{"formula": "PdSe₂ (palladium diselenide)", "sg": "Pa3̄", "case": "(010)-oriented surface, t_film = 9.4 Å", "xc": "PBE", "average nearest-neighbor distance ⟨dNN⟩ [Å]": 2.475, "film thickness (nucleus to nucleus) [Å]": 7.869, "minimum interatomic distance [Å]": 2.402}
{"formula": "ScGaAlN₃(010)", "sg": "Imm2", "case": "t_film = 6.5 Å", "xc": "PBEsol", "average nearest-neighbor distance ⟨dNN⟩ [Å]": 2.073, "film thickness (nucleus to nucleus) [Å]": 4.405, "minimum interatomic distance [Å]": 2.031}
{"formula": "Hf₄C₃N(112̄0)", "sg": "R3̄m", "case": "t_film = 4.9 Å", "xc": "PBE", "average nearest-neighbor distance ⟨dNN⟩ [Å]": 2.246, "film thickness (nucleus to nucleus) [Å]": 3.255, "minimum interatomic distance [Å]": 2.221}
{"formula": "GaAl3N4", "sg": "R-3m", "case": "(11-20) surface, 7.3 Å film", "xc": "PBE", "average nearest-neighbor distance ⟨dNN⟩ [Å]": 1.975, "film thickness (nucleus to nucleus) [Å]": 5.885, "minimum interatomic distance [Å]": 1.923}
{"formula": "strontianite (strontium carbonate)", "sg": "Pnma", "case": "(001)-oriented surface, t_film = 16.8 Å", "xc": "PBEsol", "average nearest-neighbor distance ⟨dNN⟩ [Å]": 1.540, "film thickness (nucleus to nucleus) [Å]": 15.43, "minimum interatomic distance [Å]": 1.282}
{"formula": "Ce2SiGe", "sg": "Pmn21", "case": "(100) surface, 3.9 Å film", "xc": "LDA", "average nearest-neighbor distance ⟨dNN⟩ [Å]": 2.682, "film thickness (nucleus to nucleus) [Å]": 1.986, "minimum interatomic distance [Å]": 2.419}
{"formula": "CoAl (cobalt aluminide)", "sg": "R3̄m", "case": "(101̄0)-oriented surface, t_film = 4.6 Å", "xc": "PBEsol", "average nearest-neighbor distance ⟨dNN⟩ [Å]": 2.361, "film thickness (nucleus to nucleus) [Å]": 3.802, "minimum interatomic distance [Å]": 2.329}
{"formula": "CsCl-type cesium iodide(110)", "sg": "Pm3̄m", "case": "t_film = 9.9 Å", "xc": "PBE", "average nearest-neighbor distance ⟨dNN⟩ [Å]": 4.000, "film thickness (nucleus to nucleus) [Å]": 6.570, "minimum interatomic distance [Å]": 3.970}
{"formula": "IrSi (iridium monosilicide)", "sg": "P2₁3", "case": "(001)-oriented surface, t_film = 9.5 Å", "xc": "PBEsol", "average nearest-neighbor distance ⟨dNN⟩ [Å]": 2.421, "film thickness (nucleus to nucleus) [Å]": 7.674, "minimum interatomic distance [Å]": 2.384}
{"formula": "hexagonal close-packed zinc(101̄0)", "case": "t_film = 13.8 Å", "xc": "PBE", "average nearest-neighbor distance ⟨dNN⟩ [Å]": 2.656, "film thickness (nucleus to nucleus) [Å]": 12.04, "minimum interatomic distance [Å]": 2.656}
{"formula": "PbSiAs2", "sg": "R3m", "case": "sheet, 1 layer", "xc": "PBE+D3(BJ)", "average nearest-neighbor distance ⟨dNN⟩ [Å]": 2.460, "distance between the outermost atomic planes [Å]": 4.870, "a [Å]": 3.899}
{"formula": "Ga₃AsSb₂(010)", "sg": "Imm2", "case": "t_film = 12.7 Å", "xc": "r2SCAN", "average nearest-neighbor distance ⟨dNN⟩ [Å]": 2.520, "film thickness (nucleus to nucleus) [Å]": 11.07, "minimum interatomic distance [Å]": 2.428}
{"formula": "Pd2GeSi", "sg": "P21/m", "case": "(010) surface, 3.5 Å film", "xc": "PBEsol", "average nearest-neighbor distance ⟨dNN⟩ [Å]": 2.392, "film thickness (nucleus to nucleus) [Å]": 3.002, "minimum interatomic distance [Å]": 2.355}
{"formula": "InBAlAs₃(100)", "sg": "Imm2", "case": "t_film = 7.6 Å", "xc": "PBEsol", "average nearest-neighbor distance ⟨dNN⟩ [Å]": 2.304, "film thickness (nucleus to nucleus) [Å]": 6.387, "minimum interatomic distance [Å]": 2.038}
{"formula": "ordered Sc₀.₅Al₀.₅N(112̄0)", "sg": "P3m1", "case": "t_film = 6.7 Å", "xc": "PBE", "average nearest-neighbor distance ⟨dNN⟩ [Å]": 1.897, "film thickness (nucleus to nucleus) [Å]": 5.231, "minimum interatomic distance [Å]": 1.821}
{"formula": "beta-Pd₂As(101̄0)", "case": "t_film = 17.3 Å", "xc": "r2SCAN", "average nearest-neighbor distance ⟨dNN⟩ [Å]": 2.503, "film thickness (nucleus to nucleus) [Å]": 15.51, "minimum interatomic distance [Å]": 2.407}
{"formula": "TiPtSi₂(010)", "sg": "Pmn2₁", "case": "t_film = 11.2 Å", "xc": "PBEsol", "average nearest-neighbor distance ⟨dNN⟩ [Å]": 2.497, "film thickness (nucleus to nucleus) [Å]": 9.752, "minimum interatomic distance [Å]": 2.407}
{"formula": "Cr₄S₃OBr₄", "case": "two-dimensional (2D) nanosheet", "xc": "PBEsol", "average nearest-neighbor distance ⟨dNN⟩ [Å]": 2.283, "distance between the outermost atomic planes [Å]": 5.604, "a [Å]": 6.837, "cell parameter along the b axis [Å]": 8.995, "mean separation ⟨d⟩ between sulfur and its 4 closest neighbors [Å]": 2.341, "mean separation ⟨d⟩ between oxygen and its 4 closest neighbors [Å]": 2.109}
{"formula": "ordered Hf₀.₅Zr₀.₅C(010)", "sg": "Pmmn", "case": "t_film = 9.3 Å", "xc": "PBEsol", "average nearest-neighbor distance ⟨dNN⟩ [Å]": 2.269, "film thickness (nucleus to nucleus) [Å]": 6.968, "minimum interatomic distance [Å]": 2.218}
{"formula": "Ge₃Si₂C(112̄0)", "sg": "P3m1", "case": "t_film = 7.4 Å", "xc": "PBEsol", "average nearest-neighbor distance ⟨dNN⟩ [Å]": 2.148, "film thickness (nucleus to nucleus) [Å]": 6.721, "minimum interatomic distance [Å]": 1.800}
{"formula": "LuNi₄P₂(001)", "sg": "P4₂/mnm", "case": "t_film = 5.3 Å", "xc": "PBEsol", "average nearest-neighbor distance ⟨dNN⟩ [Å]": 2.279, "film thickness (nucleus to nucleus) [Å]": 3.692, "minimum interatomic distance [Å]": 2.186}
{"formula": "α-diplatinum silicide(100)", "case": "t_film = 7.9 Å", "xc": "PBEsol", "average nearest-neighbor distance ⟨dNN⟩ [Å]": 2.432, "film thickness (nucleus to nucleus) [Å]": 5.984, "minimum interatomic distance [Å]": 2.409}
{"formula": "Co", "sg": "Fm-3m", "case": "(111) surface, 12.2 Å film", "xc": "PBE", "average nearest-neighbor distance ⟨dNN⟩ [Å]": 2.441, "film thickness (nucleus to nucleus) [Å]": 10.06, "minimum interatomic distance [Å]": 2.430}
{"formula": "Pb5S4Se", "sg": "C2/m", "case": "(100) surface, 18.5 Å film", "xc": "r2SCAN", "average nearest-neighbor distance ⟨dNN⟩ [Å]": 2.834, "film thickness (nucleus to nucleus) [Å]": 16.93, "minimum interatomic distance [Å]": 2.659}
{"formula": "ordered Mg₀.₅Cd₀.₅Se₀.₇₅Te₀.₂₅(112̄0)", "sg": "P3m1", "case": "t_film = 4.4 Å", "xc": "PBE", "average nearest-neighbor distance ⟨dNN⟩ [Å]": 2.581, "film thickness (nucleus to nucleus) [Å]": 3.003, "minimum interatomic distance [Å]": 2.520}
{"formula": "Ga", "sg": "Cmce", "case": "(010) surface, 15.3 Å film", "xc": "PBEsol", "average nearest-neighbor distance ⟨dNN⟩ [Å]": 2.574, "film thickness (nucleus to nucleus) [Å]": 13.43, "minimum interatomic distance [Å]": 2.522}
{"formula": "delta-WN", "sg": "P-6m2", "case": "(11-20) surface, 5.7 Å film", "xc": "PBE", "average nearest-neighbor distance ⟨dNN⟩ [Å]": 2.109, "film thickness (nucleus to nucleus) [Å]": 4.143, "minimum interatomic distance [Å]": 2.090}
{"formula": "B2 MgAu(110)", "case": "t_film = 6.9 Å", "xc": "PBEsol", "average nearest-neighbor distance ⟨dNN⟩ [Å]": 2.780, "film thickness (nucleus to nucleus) [Å]": 4.673, "minimum interatomic distance [Å]": 2.733}
{"formula": "rock salt lead selenide(110)", "case": "t_film = 8.8 Å", "xc": "PBE", "average nearest-neighbor distance ⟨dNN⟩ [Å]": 2.881, "film thickness (nucleus to nucleus) [Å]": 6.472, "minimum interatomic distance [Å]": 2.875}
{"formula": "LiAg₂(0001)", "sg": "P3̄m1", "case": "t_film = 6.8 Å", "xc": "PBE", "average nearest-neighbor distance ⟨dNN⟩ [Å]": 2.733, "film thickness (nucleus to nucleus) [Å]": 4.294, "minimum interatomic distance [Å]": 2.733}
{"formula": "Pt3NiSi4", "sg": "P21/m", "case": "(010) surface, 5.3 Å film", "xc": "r2SCAN", "average nearest-neighbor distance ⟨dNN⟩ [Å]": 2.315, "film thickness (nucleus to nucleus) [Å]": 3.539, "minimum interatomic distance [Å]": 2.213}
{"formula": "CsCl-type BeCo(110)", "case": "t_film = 5.5 Å", "xc": "PBE", "average nearest-neighbor distance ⟨dNN⟩ [Å]": 2.231, "film thickness (nucleus to nucleus) [Å]": 3.635, "minimum interatomic distance [Å]": 2.228}